DFT results

NbZr₅C₅ in C2/m, (1 0 0) facet, d_slab = 4.9 Å; r2SCAN; work function 3.4 eV
SrCaAu2Zn2 in P-3m1, (11-20) surface, 6.8 Å film; LDA; work function 2.8 eV